1. hexagonal V<sub>2</sub>AlC (vanadium aluminum carbide) [P6<sub>3</sub>/mmc], H in an interstitial position (H<sub>i</sub>), other low-energy H position, 3 Al + 2 V coordination, distance to nearest ideal Al site 1.67 Å: r2SCAN meta-GGA (remark: rough, from a coarse k-mesh) trace of the relaxation volume tensor 1.0 Å³
2. bixbyite In2O3 [Ia-3], interstitial Br, in the lowest form on its migration path: r2SCAN meta-GGA (remark: a rival form or path lies close; not checked against measurements) relaxation volume in charge state +1 with the Fermi level at the valence band maximum 24.7 Å³, relaxation volume for q = +1, E<sub>F</sub> at the CBM 30.1 Å³